LDA on PBEsol geometries predicts that a random distribution of S on the Al sublattice of aluminum in No. 225 (5.8 defects per 100 lattice sites) (remark: many defects may have changed form on relaxing) has a DOS at EF of 0.40 states/(eV atom).

r2SCAN on PBEsol geometries gives a random distribution of Ca on the Si sublattice of calcium monosilicide in No. 63 (concentration 12% on the silicon sublattice, 6.2 per 100 sites overall) (remark: many defects may have changed form on relaxing) a DOS at EF of 0.48 states/(eV atom).

LDA on PBEsol geometries gives randomly placed Ru atoms on Ta sites in Ta2N in P-3m1 (3.0 per 100 lattice sites, or 5% of the Ta sites) a DOS at EF of 0.41 states/(eV atom).

RPBE on rescaled r2SCAN geometries gives a freestanding [100]-oriented nanowire, 0.81 nm in diameter, of dinickel silicide in No. 62 (Ni16Si8 per period, 24 atoms in total) (remark: partly reconstructed from the ideal cut) a DOS at EF of 0.549 states/(eV atom).

LDA on PBEsol geometries gives a random distribution of Rh on the Ir sublattice of iridium in No. 225 (5.8 defects per 100 lattice sites) a DOS at EF of 0.88 states/(eV atom).

DFT (r2SCAN) gives a free-standing 0.63 nm diameter [110] nanowire of Ru2Al3 in I4/mmm (10 atoms per repeat, as Al6Ru4) (remark: magnetic here, unlike the bulk, perhaps spuriously) a DOS at EF of 0.468 states/(eV atom).

r2SCAN on PBEsol geometries gives a random distribution of Rh on the Ni sublattice of nickel monoaluminide in No. 221 (concentration 6% on the nickel sublattice, 2.8 per 100 sites overall) a DOS at EF of 0.41 states/(eV atom).

LDA on PBEsol geometries gives amorphous Ru60Si15O25 (melt-quenched) (remark: its elements have begun to separate, so it may depend on the cell's size; not fully relaxed; a learned potential made the glass) a DOS at EF of 0.69 states/(eV atom).

RPBE on rescaled r2SCAN geometries gives an unsupported 1.13-nm-thick nanosheet with (112) faces, made of niobium arsenide in No. 109 (10 atomic layers thick, inequivalent surfaces, Nb-terminated top covered by an ordered chlorine overlayer at 3.2 atoms nm⁻²) (remark: functionals differ widely on its moments; another spin state competes) a N(EF) per atom of the conductor of 0.587 states/(eV atom).

DFT (r2SCAN) gives an unsupported 0.79-nm-thick nanosheet with (10-10) faces, made of niobium disilicide in No. 180 (11 atomic planes, both surfaces truncated at the Si plane 0.66 Å above the next Si plane) a DOS at EF of 0.446 states/(eV atom).

DFT (PBEsol) gives randomly placed Ag atoms on Ta sites in Ta in Im-3m (12.0 per 100 lattice sites) a DOS at EF of 0.98 states/(eV atom).

r2SCAN on PBEsol geometries predicts that randomly placed Br atoms on Cu sites in Cu in Fm-3m (2.9 per 100 lattice sites) has a DOS at EF of 0.28 states/(eV atom).